DFT results

When dissociative electron ionisation of an isolated BH2(NH3) molecule into BH2⁺, neutral NH3 and 2 outgoing electrons is calculated with ωB97M-V//ωB97X-D3(BJ) (remark: not checked against measurements), the thermochemical threshold at 0 K is 9.45 eV.
When the gas-phase dissociative electron attachment e⁻ + GeH(OMe)2 → GeH(OMe)⁻ + OCH3 is calculated with PBE0-D3(BJ)//ωB97X-D3(BJ) (remark: not checked against measurements), the thermochemical threshold at 0 K is 1.38 eV.
We ran PBE0-D3(BJ)//ωB97X-D3(BJ) on the gas-phase dissociative ionization e⁻ + c-C4F6 → C4F5 (SMILES F[C]1C(F)=C(F)C1(F)F) + F⁺ + 2 e⁻ (parent molecule: hexafluorocyclobutene) and found that its thermochemical threshold at 0 K is 22.22 eV.
When the gas-phase dissociative ionization e⁻ + HfCl2(OMe)2 → HfCl2(OMe) + OCH3⁺ (rearranged) + 2 e⁻ is calculated with ωB97M-V//ωB97X-D3(BJ) (remark: not checked against measurements), the thermochemical threshold at 0 K is 12.41 eV.
We ran r2SCAN-D4//ωB97X-D3(BJ) on the gas-phase dissociative ionization e⁻ + MoCpBr → MoCp + Br⁺ + 2 e⁻ (remark: not checked against measurements) and found that its thermochemical threshold at 0 K is 16.49 eV.
We ran ωB97M-V//ωB97X-D3(BJ) on electron-impact ion-pair formation from gas-phase P(SiH3)3 producing P(SiH3)2⁻ and SiH3⁺ (remark: not checked against measurements) and found that its thermochemical threshold at 0 K is 8.82 eV.
When dissociative electron ionisation of an isolated ZrCl2(NH2) molecule into ZrCl2⁺, neutral NH2 and 2 outgoing electrons is calculated with PBE0-D3(BJ)//ωB97X-D3(BJ) (remark: not checked against measurements), the thermochemical threshold at 0 K is 11.67 eV.
When the gas-phase dissociative ionization e⁻ + InH(OMe)2 → InH(OMe) + OCH3⁺ (rearranged) + 2 e⁻ is calculated with B2GP-PLYP-D3(BJ)//ωB97X-D3(BJ) (remark: not checked against measurements), the thermochemical threshold at 0 K is 10.31 eV.
When the gas-phase ion-pair dissociation e⁻ + CFBrI → CFBr⁺ + I⁻ + e⁻ is calculated with B2GP-PLYP-D3(BJ)//ωB97X-D3(BJ) (remark: not checked against measurements), the thermochemical threshold at 0 K is 8.16 eV.
We ran ωB97M-V//ωB97X-D3(BJ) on the gas-phase ion-pair dissociation e⁻ + NbOF2 → NbF2⁺ + O⁻ + e⁻ (remark: not checked against measurements; unsure, as CCSD(T) disagrees) and found that its thermochemical threshold at 0 K is 13.59 eV.
We ran r2SCAN-D4//ωB97X-D3(BJ) on the gas-phase ion-pair formation e⁻ + PdCp(OH) → PdCp⁺ + OH⁻ + e⁻ (remark: not checked against measurements; a ground state's spin is unsure) and found that its thermochemical threshold at 0 K is 8.16 eV.
When the gas-phase dissociative electron attachment e⁻ + AlHBr2 → AlBr2⁻ + H is calculated with ωB97M-V//ωB97X-D3(BJ) (remark: not checked against measurements), the thermochemical threshold at 0 K is 0.95 eV.
When the gas-phase dissociative ionization e⁻ + SiH2Et2 → SiHEt2⁺ + H + 2 e⁻ is calculated with PBE0-D3(BJ)//ωB97X-D3(BJ) (remark: not checked against measurements), the thermochemical threshold at 0 K is 10.28 eV.
When the gas-phase ion-pair formation e⁻ + InF2I → InFI⁺ + F⁻ + e⁻ is calculated with PBE0-D3(BJ)//ωB97X-D3(BJ) (remark: not checked against measurements), the thermochemical threshold at 0 K is 9.08 eV.
When the gas-phase dissociative ionization e⁻ + BMe2(OAc) → BMe2⁺ + OAc + 2 e⁻ is calculated with CCSD(T)//ωB97X-D3(BJ) (remark: not checked against measurements), the thermochemical threshold at 0 K is 11.85 eV.
When the gas-phase dissociative ionization e⁻ + GaCl(OiPr) → Ga(OiPr)⁺ + Cl + 2 e⁻ is calculated with B2GP-PLYP-D3(BJ)//ωB97X-D3(BJ) (remark: not checked against measurements), the thermochemical threshold at 0 K is 11.00 eV.
We ran B2GP-PLYP-D3(BJ)//ωB97X-D3(BJ) on H atom elimination from CH2FI upon gas-phase electron capture to leave the CHFI⁻ anion (remark: not checked against measurements) and found that its thermochemical threshold at 0 K is 2.65 eV.
We ran CCSD(T)//ωB97X-D3(BJ) on the gas-phase dissociative electron attachment e⁻ + SiMe(OH)3 → SiMe(OH)2 + OH⁻ (remark: not checked against measurements) and found that its thermochemical threshold at 0 K is 4.08 eV.
When the gas-phase dissociative ionization e⁻ + SbH2I → SbHI⁺ + H + 2 e⁻ is calculated with B2GP-PLYP-D3(BJ)//ωB97X-D3(BJ) (remark: not checked against measurements), the thermochemical threshold at 0 K is 10.61 eV.
When the gas-phase dissociative ionization e⁻ + 1,3-C4H6 → CH2CHCHCH⁺ (rearranged) + H + 2 e⁻ (parent molecule: 1,3-butadiene) is calculated with PBE0-D3(BJ)//ωB97X-D3(BJ), the thermochemical threshold at 0 K is 11.62 eV.
When the gas-phase ion-pair formation e⁻ + GeH3(vinyl) → GeH3⁻ + C2H3⁺ + e⁻ is calculated with PBE0-D3(BJ)//ωB97X-D3(BJ) (remark: not checked against measurements), the thermochemical threshold at 0 K is 10.67 eV.
We ran r2SCAN-D4//ωB97X-D3(BJ) on the gas-phase dissociative ionization e⁻ + iBu → C3H6 + CH3⁺ + 2 e⁻ (parent molecule: isobutyl radical) (remark: not checked against measurements) and found that its thermochemical threshold at 0 K is 11.10 eV.
We ran B2GP-PLYP-D3(BJ)//ωB97X-D3(BJ) on the gas-phase ion-pair formation e⁻ + SiF2(NH3) → SiF(NH3)⁺ + F⁻ + e⁻ (remark: not checked against measurements) and found that its thermochemical threshold at 0 K is 9.00 eV.
When the gas-phase dissociative electron attachment e⁻ + MoMe(CO)3 → Mo(CO)3 + CH3⁻ is calculated with B2GP-PLYP-D3(BJ)//ωB97X-D3(BJ) (remark: not checked against measurements), the thermochemical threshold at 0 K is 1.58 eV.